Simulation summary

Q: What does PW91 give for B2Be2MgO6 (Pnnm, #58) (remark: doubtful: it includes the strain energy of another functional's geometry)?
A: The mixing enthalpy with respect to Pnnm Mg3B2O6 and Pnnm Be3B2O6 is 90.72 meV/atom.